Formula  Space group  Case  Functional  Cleavage energy Ecl [J/m²]
In2SSe  P3m1  atomically thin sheet, 4-layer  PBE+D3(BJ)  0.30